Calculated properties

SnO (tin(II) oxide) in Pmn2₁; rev-vdW-DF2; ΔE (vs. Cmc21 phase): -39.29 meV atom⁻¹